With r²SCAN with semicore states, we obtain for an In atom (bonded to 6 O at 2.10 to 2.21 Å) in amorphous indium gallium zinc oxide with an atomic ratio of In:Ga:Zn = 4:1:1 (undefected host, quenched structure no. 7) (remark: such values missed their lab check, which had only other elements; a learned potential made the glass) a C_Q (e²qQ/h) of ¹¹⁵In of -96 MHz.

Calculations on the reaction O-H* + TiF4 → O-TiF3* + HF (first ligand exchange) on hydroxylated monoclinic HfO2(-111), with 2.3 terminal OH and 2.3 bridging OH per nm² (1.31 nm² cell) with transition-state theory on HSE06-D3(BJ)//r²SCAN+rVV10 (remark: r2SCAN+rVV10 missed its lab check on barriers) yield a log10 of the rate constant (s⁻¹) for reaction from the adsorbed state at 100 °C of 1.1, a log10 of the rate constant (s⁻¹) for reaction from the adsorbed state at 200 °C of 3.6, a log10 of the rate constant (s⁻¹) for reaction from the adsorbed state at 300 °C of 5.2 and a log10 of the rate constant (s⁻¹) for reaction from the adsorbed state at 400 °C of 6.4.

With r²SCAN+rVV10, we obtain for the band of the Mo-O stretch of O bonded to Mo and Ti (mixed with the symmetric Mo-O stretch of O bonded to Mo and two Ti; one mode per cell) at the reacting site after the step MoO2Cl2 → MoO2Cl* + Cl* on bare (110) surface of rutile TiO2 (cell area 1.1 nm²) (remark: not checked against measurements; the product may have lower forms) an infrared intensity per cell for polarization perpendicular to the surface of 64 km/mol.

Calculations on As on Zn's site in ZnTe [F-43m] (charge +1, no free-carrier scattering) with r²SCAN + T-matrix and Boltzmann transport (remark: this method missed its lab check on dopants that give free carriers; the defect's scattering is probably a little low) yield a κph (T = 300 K, n_def = 1 × 10¹⁷ cm⁻³) of 18.0 W/m·K, a κph (T = 300 K, n_def = 1 × 10¹⁸ cm⁻³) of 17.6 W/m·K, a phonon thermal conductivity at 300 K and a defect density of 1 × 10¹⁹ cm⁻³ of 15.0 W/m·K, a lattice thermal conductivity κL (300 K, 1e20 defects/cm³) of 8.85 W/m·K and a lattice thermal conductivity (LTC) with 1 × 10^21 defects/cm^3 at T = 300 K of 3.54 W/m·K.

Calculations on the titanium-beryllium pair (Ti_Si–Be_Si) in 4H-silicon carbide [P63mc, #186] (4H polytype, charge -2, on the Si site with 4 C at 1.89 to 1.90 Å and the Si site with 4 C at 1.88 to 1.89 Å, atom: Ti with 4 C at 1.93 to 2.09 Å, part of the defect) with r²SCAN yield a ground-state Bader charge of Ti of 1.76 e.

With PBEsol, we obtain for the solute element Mo at the (111)-oriented free surface of Ir (iridium) [Fm-3m, #225] (unreconstructed vicinal (332) surface, close-packed B-type steps (triangular microfacet), terrace width 12.5 Å, Mo adatom in an fcc hollow site on the terrace, one per 8.1 Å of step length) a perpendicular distance d⊥ above the bulk-terminated terrace of 1.73 Å and a shortest Mo-Ir interatomic distance of 2.34 Å.

With ωB97X-D3(BJ), we obtain for the activated complex through which PtCl2(CO)2 and In(CH3)3 exchange ligands in the gas phase to form Pt(CH3)Cl(CO)2 and In(CH3)2Cl (reaction path with spin multiplicity 1) an In-Cl distance (forming bond) of 2.59 Å and a Mayer bond order of the developing indium–chlorine bond of 0.31.

With HSE06 on r²SCAN geometries, we obtain for BAs (F-43m) with Be replacing 1.56% of the B atoms (5.7×10²⁰ cm⁻³) (without spin-orbit coupling, periodic arrangement of neutral dopant atoms, undoped bulk r2SCAN cell dimensions) (remark: not checked against measurements) a scattering potential of the dopant for valence band holes (product of cell volume and r.m.s. matrix element, wave vector change 0.57 Å⁻¹, 0.35 eV from the band edge) of 33 eV Å³.

Calculations on a Ga atom (neighbours O at 1.87, 1.93, 1.94 and 1.95 Å; H at 1.78 Å; nearest metal Ga at 3.02 Å; 1.78 Å from the defect) at an O vacancy holding two H (charge 0; as two H on metals; the missing O was bonded to 2 In, 1 Ga and 1 Zn; nearest metals Zn at 1.7 Å, Ga at 2.0 Å, In at 2.8 Å, In at 2.8 Å and In at 3.2 Å) in amorphous indium gallium zinc oxide with an atomic ratio of In:Ga:Zn = 3:2:1 with HSE06 ΔSCF on r²SCAN geometries (remark: not checked against measurements; a learned potential made the glass; includes a lasting rearrangement of the glass) yield a XPS chemical shift ΔEb of the Ga 2p level relative to its mean in the defect-free film of -0.19 eV.

Calculations on a Zn atom (bonded to 4 O; 3.70 Å from the defect) at interstitial H (charge -1; as H on metal; nearest metals Zn at 1.6 Å, Zn at 1.7 Å, In at 3.3 Å, Zn at 3.5 Å and In at 3.6 Å) in amorphous In-Zn oxide (In:Zn = 1:1) with LAK on r²SCAN geometries (remark: such values missed their lab check; a learned potential made the glass; usually not the lowest form at this charge) yield a ⁶⁷Zn quadrupole coupling constant (C_Q) of -25.3 MHz.

With binary-encounter-Bethe (BEB) theory on G0W0 levels//ωB97X-D3(BJ), we obtain for gaseous GeMe2Et (name: ethyldimethylgermanium) (remark: not checked against measurements) a total EI cross section (8 eV) of 0.103 Å², a total EI cross section (10 eV) of 0.480 Å², a total EI cross section (12 eV) of 1.25 Å², a total EI cross section (15 eV) of 3.00 Å², a total EI cross section (20 eV) of 7.03 Å² and a total EI cross section (30 eV) of 12.5 Å².

With r²SCAN, we obtain for interstitial Re in NbSi2 [P6222] a Bader charge on Re of -2.30 e, a local magnetic moment on Re of 0 Bohr magnetons, a trace of the relaxation volume tensor of 24.2 Å³, a shortest Re-Si interatomic distance of 2.25 Å and a shortest Re-Nb interatomic distance of 2.62 Å.